First-principles data

Crystal, Case, Functional, Remark, Result
5-layer stack of BN in Ab Bc Cb Ac Cb stacking, "stacking order: bottom → top, anions: uppercase", HSE06 on r2SCAN+rVV10 geometries, not checked against measurements, atom-averaged electrostatic potential of layer 2 minus that of layer 1 (counting from the bottom) 132.2 mV; atom-averaged electrostatic potential of layer 3 minus that of layer 2 (counting from the bottom) 0.8 mV; atom-averaged electrostatic potential of layer 4 minus that of layer 3 (counting from the bottom) -114.7 mV; atom-averaged electrostatic potential of layer 5 minus that of layer 4 (counting from the bottom) 88.8 mV
a 5-layer stack of WS2 in AbA BaB CbC BaB AbA stacking, "sites lettered from the bottom, anions in capitals", r2SCAN+rVV10, not checked against measurements, atom-averaged electrostatic potential of layer 2 minus that of layer 1 (counting from the bottom) 7.5 mV; transferred electron density Δn from layer 1 (lower) to layer 2 (upper) -0.05 ×10¹² cm⁻²; atom-averaged electrostatic potential of layer 3 minus that of layer 2 (counting from the bottom) 55.5 mV; transferred electron density Δn from layer 2 (lower) to layer 3 (upper) -1.73 ×10¹² cm⁻²; atom-averaged electrostatic potential of layer 4 minus that of layer 3 (counting from the bottom) -55.5 mV; transferred electron density Δn from layer 3 (lower) to layer 4 (upper) 1.73 ×10¹² cm⁻²